Computed values

compound; symmetry; case; method; remark; E_form [eV]
Ti₂RhPtCu₂Al₂; P4̄m2, #115; neutral Cu vacancy (site 2 of 2), 32-atom cell, from the pure elements; r2SCAN+SOC; -; 0.41
Cd₃Ga₂GeO₈; Cm, #8; neutral O vacancy (site 5 of 8), 28-atom cell, from the pure elements; LDA; doubtful: it includes the strain energy of another functional's geometry; 3.63
B3NPAs; Cm; neutral B vacancy (next to 2 N), 24-atom cell, from the pure elements; WC; doubtful: it includes the strain energy of another functional's geometry; 2.06
HfVS₄; P3̄m1, #164; neutral Hf-on-vanadium antisite defect, 36-atom cell, from the pure elements; MACE-MPA-0 (machine-learned potential); doubtful: it includes the strain energy of another functional's geometry; -2.64
Bi₂InSe₄I; C2/m, #12; neutral Se-on-Bi antisite defect, 24-atom cell, from the pure elements; HSE06; doubtful: it includes the strain energy of another functional's geometry; 2.45
KInO₂; R3̄m, #166; neutral K vacancy, 28-atom cell, from the pure elements; SevenNet-l3i5 (machine-learned potential); -; 2.18
Li₄RuH₆; R3̄c, #167; neutral H vacancy, 44-atom cell, from the pure elements; r²SCAN; -; 1.65
Cr₄GeSe₈; F4̄3m, #216; neutral Se self-interstitial, 26-atom cell, from the pure elements; HSE06; doubtful: it includes the strain energy of another functional's geometry; 2.14
CuMn₂Ge₂; Pmma, #51; neutral Cu self-interstitial, 30-atom cell, from the pure elements; HSE06; doubtful: it includes the strain energy of another functional's geometry; -0.04
SrPtCuZn; R3m, #160; neutral Sr self-interstitial, 32-atom cell, from the pure elements; HSE06; doubtful: it includes the strain energy of another functional's geometry; 2.17
Bi₂InO₄F; C2/m, #12; neutral O vacancy (4-fold site), 24-atom cell, from the pure elements; PBEsol; -; 3.73
AuInTe2; Pbcn; neutral Te vacancy, 32-atom cell, from the pure elements; r2SCAN+D3(BJ)-ATM; -; 1.63
Ni₄Ag₃In₃; P3̄m1, #164; neutral interstitial C atom, 30-atom cell, from the pure elements; r²SCAN; -; 0.55
TiMnCoGe; F4̄3m, #216; neutral Ge-on-Co antisite defect, 32-atom cell, from the pure elements; r²SCAN; doubtful; 3.14
CaMg₂PBi; P3m1, #156; neutral Bi-on-P antisite defect, 45-atom cell, from the pure elements; r2SCAN+SOC; doubtful: it includes the strain energy of another functional's geometry; 1.08
Sr2ZnIn2; C2/m; neutral In vacancy (next to 2 Zn), 30-atom cell, from the pure elements; r2SCAN+SOC; doubtful: it includes the strain energy of another functional's geometry; 1.41
C₃Se₂Cl₄; P2₁/m, #11; neutral C vacancy (next to 2 C), 36-atom cell, from the pure elements; LDA; doubtful: it includes the strain energy of another functional's geometry; 1.88
TaVSi2As2; P4mm; neutral Si vacancy, 24-atom cell, from the pure elements; r²SCAN; -; 1.96
SrMg2Zn2; I4/mmm; neutral Sr-on-Zn antisite, 25-atom cell, from the pure elements; HSE06; doubtful: it includes the strain energy of another functional's geometry; 2.16
AuCu2Sn3; P63/mmc; neutral Au-on-Cu antisite, 36-atom cell, from the pure elements; PBEsol; -; -0.19
TiAgF₆; P1̄, #2; neutral interstitial O atom, 32-atom cell, from the pure elements; r²SCAN; -; 2.30
Ni₃Bi₂Se₂; I2₁3, #199; neutral Se vacancy, 28-atom cell, from the pure elements; rMS-RPBEl; doubtful: it includes the strain energy of another functional's geometry; 1.89
YPd3Se4; Pm-3n; neutral O interstitial, 32-atom cell, from the pure elements; PBEsol; -; 1.49
Nb₂Ru₂Au; P4/mbm, #127; neutral Nb-on-Au antisite defect, 30-atom cell, from the pure elements; SG4; doubtful: it includes the strain energy of another functional's geometry; 0.42